First-principles data

compound & symmetry & system & functional & specific surface energy [J m⁻²] \\
\hline
SnGe4Te5 & Cm & (010) surface, 8.4 Å film & DFT-PBEsol & 0.33 \\